Calculated properties

CdZnPt8Co2 (I4/mmm, No. 139), at 10 GPa; r2SCAN meta-GGA; lowest optical phonon frequency at Γ (imaginary shown as negative): -43.00 1/cm
Mg3Zn2Te5 (I-4m2), +1.5% uniaxial strain along [001]; r2SCAN meta-GGA; lowest optical phonon frequency at Γ (imaginary shown as negative): 35.03 1/cm; ε∞ (isotropic average): 5.974; orientationally averaged refractive index in the long-wavelength limit: 2.444; Δn (ne − no): -0.025
Ca2Pd3Cu (R-3m); DFT (PBEsol); lowest optical phonon frequency at Γ (imaginary shown as negative): 67.81 1/cm; ab-plane electron-phonon resistivity at 300 K: 12.23 μΩ·cm; phonon contribution to the c-axis resistivity at 300 K: 9.090 μΩ·cm; electron-phonon mass enhancement parameter λ: 0.162; 300 K electron mean free path: 15.68 nm
In2MnS2Se2 (P1, No. 1); DFT (PBEsol); lowest optical phonon frequency at Γ (imaginary shown as negative): 66.68 1/cm